Computed values

Compound  Space group  Case  Functional  Remark  me* [m_e]  measured
ordered W₀.₇₅Mo₀.₂₅Se₂  P6̄m2  [112̄0] axis strained uniaxially by +3%  GFN1-xTB (tight binding)  -  1.00  -
Mg3 O2 S1  P3̄m1  -  PBE  -  0.28  -
Ag1 C2 Li3 O6  C2/m  pressurized to 12 GPa  PBEsol  -  1.02  -
In2PI  R3m  -  PBE+D3(BJ)  -  0.41  -
ordered GaSe₀.₅S₀.₅  P6₃mc  (0001) biaxial strain, ε = +0.75%  revPBE+D3  -  0.15  -
Ca1 O6 Pb1 Ti2  Pmm2  -  PBE+U  doubtful  0.95  -
cubic BaTiO3  Pm-3m  +3.6% shear strain between [110] and [001]  LDA  -  0.54  unstrained BaTiO3 (phase not stated): electron mass = 10 m_e (smallest effective mass, slightly oxygen-deficient)
Ga1 In1 O6 Sc2  R3  (0001) biaxial strain, ε = +1.5%  r2SCAN  -  0.43  -
ordered Hf₀.₅Ti₀.₅O₂  P2/c  [001] axis strained uniaxially by +0.5%  PBE  doubtful: the differences between the cells may be largely numerical noise or rounding  3.31  -
Ca1 F4 Pb1  R3̄m  -  PBE+D3(BJ)  -  0.59  -
Pb1 S1 Se1 Sn1  Amm2  -3% strain along the [100] axis, no transverse cell relaxation  GLLB-SC  -  0.22  -
As1 Ba1 P1 Zn2  P3m1  -  PBEsol  -  0.12  -
La3ScO6  P3m1  -  PBEsol  -  1.42  -
ordered Sn₀.₁Si₀.₄Ge₀.₅  I4̄  [001] axis strained uniaxially by -0.5%  GFN1-xTB (tight binding)  -  0.32  -
Br3 Cl3 Cs2 Sn2  Pmm2  (001) biaxial strain, ε = +1.2%  r2SCAN  -  0.25  -
brannerite CdV₂O₆  -  +3% equibiaxial strain in (010), other strain components zero  r²SCAN+rVV10  doubtful  1.77  -